DFT results

The etch step (*O)2SiF2 + HBr(g) → (*O)SiBrF2 + *OH (HBr breaking the Si-O back bond; once the site has reacted with 1 HF) on OH-terminated amorphous SiO2 (4.1 OH nm⁻²) (at the Si that starts bonded to F at 1.57, F at 1.58, O at 1.60 and O at 1.61 Å, whose 1.61 Å bond breaks, 1.45 nm² cell) was studied in r²SCAN+rVV10 (remark: one patch of a glass that a learned potential made; one site of one small amorphous model; the surface is metastable, as it has a lower form), where its Si-Br distance at the transition state (a bond that the reaction forms) equals 2.76 Å, its O-H distance at the transition state (a bond that the reaction forms) equals 1.08 Å, its bromine–hydrogen separation in the transition state for the bond that breaks equals 1.90 Å and its silicon–oxygen separation in the transition state for the bond that breaks equals 1.74 Å.